## LiAuP2 [C2/m, #12], Cd_Au defect, 1 in 12
r2SCAN+SOC results
remark: doubtful: it includes the strain energy of another functional's geometry
substitution energy: 0.71 eV

## ordered SnS1.5Te0.5, Bi_Sn defect (next to 4 S and 2 Te) in a sheet, 1 in 12
r2SCAN results
substitution energy: 1.11 eV

## Ba2InGaO5 [Ima2], Cd substituting for Ga, 1 in 4
optB86b-vdW results
remark: doubtful: it includes the strain energy of another functional's geometry
substitution energy: 4.11 eV

## Bi2Te [P-3m1, #164], Sn_Bi defect (site 2 of 3), 1 in 24
SOGGA results
remark: doubtful: it includes the strain energy of another functional's geometry
substitution energy: -0.44 eV

## Y8BiTe4Se3 [R-3m, #166], S_Se defect, 1 in 6
MACE-MPA-0 (machine-learned potential) results
substitution energy: -0.41 eV

## 15R-carborundum [R3m, #160], Ir_Si defect (site 2 of 5), 1 in 20
r2SCAN+D3(BJ)-ATM results
substitution energy: 4.83 eV

## In7As6Sb [P1, #1], S_As defect (site 5 of 6), 1 in 12
HSE06 results
remark: doubtful
substitution energy: 0.22 eV

## ilmenite-type LiNbO3 [R-3], Y substituting for Nb, 1 in 8
PET-OMat-S (machine-learned potential) results
substitution energy: 2.02 eV

## Sr2Zn5Ge3 [Cmm2, #35], Li_Zn defect (next to 1 Ge and 4 Zn), 1 in 15
PET-MAD-S 1.6 (machine-learned potential) results
substitution energy: 0.33 eV

## ordered PbSe0.25Te0.75 [Pmmm, #47], Bi_Pb defect (site 2 of 3), 1 in 16
optB86b-vdW results
remark: doubtful: it includes the strain energy of another functional's geometry
substitution energy: 0.67 eV

## Mo3Al8 [C2/m, #12], Ga_Al defect (site 4 of 4), 1 in 24
r2SCAN results
substitution energy: 0.24 eV

## A15 V3Pd, As_V defect, 1 in 24
SevenNet-0 (machine-learned potential) results
substitution energy: -0.55 eV